compound  symmetry  case  functional  result
ZnTlAlSe3Te  P1, no. 1  (001) plane strained biaxially by -1.5%, remaining dimensions unchanged  GW (G0W0@r²SCAN)  calculated band gap E_g 1.47 eV
ordered Sn0.375Ge0.625  Cm, no. 8  (001) in-plane biaxial strain of +3%  PBEsol  cell volume per atom 28.1 Å3/atom
Li4MgN2  R-3m  -  PET-OMat-S (machine-learned potential)  min. optical phonon freq. at Γ (imag. as negative) 182.2 cm-1
Ba2Sr2AsSbBr2  P2/m  -  MACE-MPA-0 (machine-learned potential)  formation enthalpy -1.58 eV/atom